First-principles data

Within r2SCAN with half a core hole, an O atom (neighbours Zn at 1.95 Å (which has 5 O), Zn at 2.04 Å (5 O), In at 2.18 Å (5 O), In at 2.24 Å (6 O)) in amorphous In-Zn-O with In:Zn = 5:1 (defect-free cell from quench 5, reconstructed into a lower-energy geometry, 1 eV spectral smearing, energy scale anchored to the experimental peak of ZnO) (remark: not checked against measurements; a learned potential made the glass) is found to have an O K-edge σ_abs at peak 1 of 3 of 1.31 Mb, a σ_abs at O K-edge peak 2 of 3 of 1.11 Mb and an O K-edge absorption cross section at the 3rd of 3 peaks of 0.41 Mb.
A C atom (bonded to O and 2 C; one of 2 alike) of intact adsorbed acetylacetone (enol) on aminated monoclinic HfO2(001), with 3.8 bridging NH2 and 3.8 bridging OH per nm² (coverage 0.95 per nm²) was studied in r2SCAN ΔSCF on r2SCAN+rVV10 geometries (remark: not checked against measurements; the surface is metastable, as it has a lower form; at best metastable, as a reacted form is lower; less sure, as electrons probably drifted into a level that the hole pulls down), where its C 1s binding energy shift referenced to the C bonded to O and 2 C in gas-phase Hacac, C-O bond length 1.25 Å, C-C bond lengths 1.43 to 1.50 Å equals -0.56 eV and its final-state (screening) part of the C 1s shift (relative to C bonded to O and 2 C in gaseous Hacac, C-O 1.25 Å, C-C 1.43 to 1.50 Å) equals -1.46 eV.
a near-interface Si DB (three Si back bonds) with extra O in HfSiO4/Si(001) (0.6 Å deep in Si, interface 2, bottom Si(001)/HfSiO4 interface) was studied in HSE06 hybrid DFT (remark: one site in one model; the site was built around H, so may be tight; a lower structure may be missing; the passivant also bonds to other atoms; the defect moves or rebonds away from this site; its rebonding leaves an atom further out short of a bond; not checked against measurements), where its dissociation energy for release of a free O atom, defect charge q = +1 in both initial and final states equals 4.79 eV.
Within r2SCAN with semicore states, an O atom (bonded to 2 In and 1 Ga at 1.86 to 2.10 Å) in amorphous In-Ga-O with In:Ga = 1:2 (quenched structure 3, no defects) (remark: such values missed their lab check; a learned potential made the glass) is found to have a ¹⁷O quadrupole coupling constant (C_Q) of 6.12 MHz.
HCOOH* → CHOH* + O* on acac-precovered Ir(111) (1.9 acac/nm²) (1.61 nm² cell, acac: acetylacetonate) was studied in harmonic transition-state theory on r2SCAN+rVV10//rev-vdW-DF2 (remark: the same calculation in rev-vdW-DF2 missed its lab check on clean surfaces' barriers), where its decadic logarithm of the forward rate coefficient in s⁻¹ at 200 °C equals 1.5, its decadic logarithm of the forward rate coefficient in s⁻¹ at 300 °C equals 3.2, its decadic logarithm of the forward rate coefficient in s⁻¹ at 400 °C equals 4.5 and its log10(k_rev/s⁻¹) at 300 °C, per site at unit coverages equals 5.0.
In migration by the vacancy mechanism in AuAl2 (Fm-3m) (on Al's site, paired with a vacancy of Al) was studied in optB86b-vdW on r2SCAN geometries (remark: not checked against measurements), where its binding energy of the solute–vacancy pair (positive values mean binding) equals 0.17 eV.
Within RPBE//rev-vdW-DF2, the reaction SiCl* → Cl* + Si* on Ni-terminated δ-Ni2Si(100) (axes b < a < c) precovered with 3.8 SiCl per nm² (lateral cell area: 1.05 nm²) (remark: the clean surface's value is doubtful) is found to have a ΔΔE_TS (covered − clean, each vs. gas phase) of 0.44 eV.
Within r2SCAN on HSE06 geometries, the As(C)–Mg(C) center in C (Fd-3m, #227) (charge 0, spin 1/2, about C3v symmetry, nucleus: As with 3 C at 1.83 to 1.84 Å and 1 Mg at 2.19 Å, part of the defect and with the most spin) is found to have a ⁷⁵As nuclear quadrupole coupling constant of -98.5 MHz and a spin density integrated over the atom's Voronoi cell of 0.237 electrons.
An O atom (bonded to 3 In and 1 Ga; 2.95 Å from the defect) at an O vacancy (charge 0; the missing O was bonded to 4 In; nearest metals In at 1.7 Å, In at 2.3 Å, In at 2.6 Å, In at 2.7 Å and Ga at 2.9 Å) in amorphous In-Ga-O with In:Ga = 3:1 was studied in r2SCAN meta-GGA (remark: such values missed their lab check; a learned potential made the glass; it may ionize in a larger cell), where its ¹⁷O quadrupole coupling constant (C_Q) equals -3.19 MHz and its electric-field-gradient (EFG) asymmetry η equals 0.86.
An O atom (bonded to 3 In; 3.25 Å from the defect) at an O vacancy holding two H (charge 0; as two H on metals; the missing O was bonded to 3 In and 1 Ga; nearest metals In at 2.1 Å, Ga at 2.2 Å, In at 2.4 Å, In at 2.4 Å and Ga at 3.7 Å) in amorphous In-Ga-Zn-O (In:Ga:Zn = 3:2:1) was studied in HSE06 on r2SCAN geometries (remark: such values missed their lab check; a learned potential made the glass), where its ¹⁷O quadrupole coupling constant (C_Q) equals 4.99 MHz.
the loss of H⁺ from [Cr(CH3N5)(OH)(H2O)4]²⁺ to form [Cr(CH3N5)(OH)2(H2O)3]⁺ in aqueous solution (ligand, in any protonation state: 5-aminotetrazolate) was studied in LC-ωPBE-D3(BJ)/SMD//B3LYP-D4 with no outer waters and a literature proton hydration energy (remark: the same calculation in ωB97M-V/SMD missed its lab check; the method's mean absolute error on like measurements is 4.1 log units), where its acid ionization constant (pK_a) at 25 °C equals 3.5.
Within HSE06 on r2SCAN geometries, the recoil ejection of SiH2 from the surface of Si(110) with one H on every top Si atom and 1.6 per nm² of further H added (whole SiH2 group kicked along the outward surface normal, 2 Si–Si bonds to the surface, group's Si atom 1.30 Å below the topmost atom, 1.25 nm² cell, 0 K) (remark: the same calculation in r2SCAN missed its lab check on differences between elements' cohesive energies) is found to have a neutral SiH2 removal energy at frozen geometry of 5.26 eV.
Within PBE0-D3(BJ)//ωB97X-D3(BJ), the gas-phase abstraction reaction of Br atoms with B(CH3)3 to give B(CH2)(CH3)2 and HBr is found to have a ΔH_rxn at 298 K of 32.0 kJ mol⁻¹.
an O vacancy near the interface in Hf0.5Zr0.5O2/SiO2/Si(001) (bottom Si(001)/a-SiO2 interface #4, 1.3 Å into the a-SiO2, site bonded to 2 Si) was studied in HSE06 hybrid DFT (remark: one site in one model; one charge is only metastable; this method missed its lab check; includes rebonding), where its offset ΔQ of the potential energy minima in the configuration coordinate diagram, +2/0 equals 10.7 amu^½ Å.
Within HSE06 ΔSCF on r2SCAN+rVV10 geometries, a C atom (in C7H12NOZr; bonded to 3 H and N; one of 2 alike) of the adsorbed product of the step O-Zr(C5H5)(NMe2)2* + H2O → O-Zr(C5H5)(NMe2)(OH)* + HNMe2 (earlier: ZrCp(NMe2)3 binds at O-H and loses NMe2 as HNMe2) on a-InGaZnO4 (6.9 OH/nm²) (surface concentration Γ = 0.86 nm⁻²) (remark: its lab check passed, but had no case like this; one small patch, and a learned potential made the glass; the surface is metastable, as it has a lower form; the product may have lower forms) is found to have a C 1s binding energy (referenced to the vacuum level of the adsorbate-free surface, calibrated to one measured line) of 290.36 eV.
the activated complex in the gas-phase protolytic reaction between RuF5 and HI that yields RuF4I and HF (S = 3/2) was studied in ωB97X-D3(BJ), where its length of the forming H–F bond equals 1.40 angstrom and its forming-bond H-F Mayer BO equals 0.21.
gaseous TaH(NH2)2Cp2 was studied in ωB97X-D3(BJ), where its electric dipole magnitude equals 1.44 D.
Within HSE06 hybrid DFT, the Hf(In)–N(O) center in cubic In2O3 (ground-state structure at each charge state q) (remark: the pair may not be bound; the supercell may bias an open shell's anisotropy; not checked against measurements) is found to have an ε(+1/0) − E_VBM at ΔV/V = -1.5% (hydrostatic) of 1.443 eV, an ε(+1/0) − E_VBM at ΔV/V = +1.5% (hydrostatic) of 1.474 eV and an ε(+1/0) − E_VBM for the lowest-energy orientation under [110] uniaxial stress at +1% strain of 1.471 eV.
Within DFT (PBEsol), a 4-atom Zn cluster on bare InP(110) (unreacted with the surface) (remark: the same calculation in r2SCAN+rVV10 missed its lab check; the heaped form may be barely stable, or a saddle; the flat form isn't level) is found to have an E_upright/heaped − E_flat of 0.60 eV.
oxygen vacancy in amorphous In–Ga–Zn–O (In:Ga:Zn = 1:3:2) (no. of sampled sites that can trap electrons: 32, Fermi level position: CBM) was studied in DD-PBE0 (remark: a learned potential made the glass; not checked against measurements), where its percentage of sites with q = +2 as the lowest-energy charge state equals 3 %.
Within r2SCAN with HSE06 band edges, the Mn(Te) defect in paratellurite (TeO2) (under the most favourable growth conditions for the dopant, Δμ_Mn = -4.16 eV and Δμ_Te = -0.97 eV relative to the elemental phases) (remark: not checked against measurements) is found to have a defect formation energy at the valence band maximum (q = +3) of 0.12 eV, a defect formation energy at the valence band maximum (q = +2) of 0.76 eV, a defect formation energy at the valence band maximum (q = +1) of 1.45 eV, a defect formation energy at the valence band maximum (q = 0) of 2.07 eV, a defect formation energy at the valence band maximum (q = -1) of 3.60 eV and a defect formation energy at the valence band maximum (q = -2) of 5.96 eV.
SiH3CH3* → SiH2CH3* + H* over Si-terminated tetragonal MoSi2(112) in the presence of 1.8 C6H6 per nm² (lateral cell area: 1.65 nm²) was studied in r2SCAN+rVV10//rev-vdW-DF2 (remark: not checked against measurements; an adsorbed state may be short-lived), where its reaction energy for separately adsorbed reactants and products equals -0.71 eV.
Within ωB97M-V//r2SCAN+rVV10, PH3 on the α-cristobalite SiO2(101) facet with 4.9 NH2 moieties per nm² (non-dissociative adsorption, θ = 0.61 nm⁻²) (remark: not checked against measurements; the surface is metastable, as it has a lower form) is found to have an adsorbate binding energy Eb (more negative = stronger binding) of -0.31 eV.
The reaction O-AlEt2* + H2O → O-AlEt(OH)* + C2H6 (co-reactant's ligand exchange; following O-H* + AlEt3 → O-AlEt2* + C2H6; the grafted Al is bonded to one O and one OH of the surface) on amorphous Ta2O5 with 4.7 OH per nm² (1.27 nm² cell) was studied in transition-state theory on HSE06-D3(BJ)//r2SCAN+rVV10 (remark: r2SCAN+rVV10 missed its lab check on barriers; a lower path may exist; one patch of a glass that a learned potential made), where its log10 of the rate constant in s⁻¹ from the adsorbed state at 300 °C equals 4.5 and its log10 of the rate constant in s⁻¹ from the adsorbed state at 400 °C equals 5.7.
Within HSE06-D3(BJ)//r2SCAN+rVV10, the reaction Zr* + 4 F* + 2 Sn(acac)2(g) → Zr vacancy + ZrF2(acac)2(g) + 2 SnF(acac)(g) at a top Zr atom (originally bonded to 6 F; already out on the surface, 6.4 Å from its lattice site) on m-ZrO2(-111) fluorinated to 18.0 F per nm² (reconstructed surface, 1.33 nm² cell) (remark: r2SCAN+rVV10 missed its lab check on which materials etch; the last uptake includes an O atom's return to its site; the surface has many rebuilt forms, and lower ones may exist; the surface is metastable, as it has a lower form) is found to have an overall reaction energy, normalized per atom removed of 1.58 eV.
P-doped γ-InSe (space group R3m), 2% P on the Se sublattice, 3.4×10²⁰ cm⁻³ (bulk layered, fixed cell of the undoped crystal (r2SCAN+rVV10), periodic neutral dopants, lower-half site (along z) with 3 In nearest neighbors, 3m site, SOC excluded) was studied in TASK on r2SCAN+rVV10 geometries (remark: not checked against measurements; another form is close in energy, and other methods may prefer it), where its EV − EF equals 0.211 eV and its conduction band minimum relative to the Fermi level equals 1.635 eV.
Within optB88-vdW//rev-vdW-DF2, C2H5 on Me-amd-precovered Ru(0001) (3.1 Me-amd/nm²) (1.59 nm² cell, Me-amd: N,N'-dimethylacetamidinate) (remark: the same calculation in rev-vdW-DF2 missed its lab check on clean surfaces; the clean surface's cell may differ in width) is found to have a ΔE_ads relative to the clean surface (positive = weaker adsorption) of 0.53 eV.
Within rev-vdW-DF2, an adlayer of Cp on Al/Cu-terminated θ-CuAl2(101) (lateral cell area: 1.88 nm²) (remark: not checked against measurements; lies above a mixture of thinner and denser layers in rev-vdW-DF2) is found to have an average formation energy per adsorbate at a coverage of 2.7 nm⁻², relative to gas-phase CH4 and H2 of 5.39 eV.
Within r2SCAN meta-GGA, an O atom (bonded to 1 In, 2 Ga and 1 Zn; 3.52 Å from the defect) at interstitial H (charge +1; as a hydroxyl; nearest metals Ga at 2.4 Å, Zn at 2.4 Å, Ga at 2.9 Å, Zn at 3.0 Å and In at 3.3 Å) in amorphous In-Ga-Zn-O (In:Ga:Zn = 2:1:2) (remark: such values missed their lab check; a learned potential made the glass; the sign means little, as η is near 1) is found to have a ¹⁷O quadrupole coupling constant (C_Q) of -1.90 MHz and an electric-field-gradient (EFG) asymmetry η of 0.96.
A Ga atom (bonded to 5 O at 1.88 to 2.05 Å) in amorphous In-Ga-O with In:Ga = 1:5 (quenched structure 3, no defects) was studied in r2SCAN with semicore states (remark: such values missed their lab check; a learned potential made the glass; the sign means little, as η is near 1), where its ⁷¹Ga quadrupolar coupling constant C_Q equals 23.9 MHz.
Al(CH3)2Cl adsorbed on an Al/Ni-terminated NiAl(110) slab already carrying 2.4 dmap per nm² (1.64 nm² cell, dmap: 1-dimethylamino-2-propoxide) was studied in rev-vdW-DF2 (remark: this method missed its lab check on clean surfaces; the layer has a lower arrangement that the search missed; the clean surface's cell may differ in width), where its ΔE_ads relative to the clean surface (positive = weaker adsorption) equals 0.51 eV.
Within DD-r2SCAN, the Ga(Al)–N(O) center in α-Al2O3 (R-3c, #167) (ground-state structure at each charge state q) (remark: the spin is unsure; not checked against measurements) is found to have a relaxation volume at charge +1, Fermi level at the top of the valence band of 6.1 Å³, a relaxation volume in charge state +1 with the Fermi level at the conduction band minimum of 14.1 Å³, a dE_f/dε_∥ ((001) biaxial strain, tension positive, charge state +1, EF = E_VBM) of -158 meV/%, a rate of change of the formation energy with uniaxial-stress tensile strain along [100], q = +1, Fermi energy at the valence band edge, lowest value over orientations of -85 meV/% and an upper limit over orientations of the formation energy vs. tensile strain slope, uniaxial stress along [100], charge +1, Fermi energy at the valence band edge of -27 meV/%.